DFT-PBEsol gives defect chalcopyrite CdGa$_{2}$Te$_{4}$ (space group I$\bar{4}$) an elastic constant C44 of 25.33 GPa, a highest zone-centre vibration of the computed cell of 215.1 cm⁻¹, a Poisson's ratio (Hill average) of 0.260, a longitudinal speed of sound in a polycrystal of 3.059 km/s, a transverse speed of sound in a polycrystal of 1.742 km/s and an elastic Debye temperature of 182.7 K.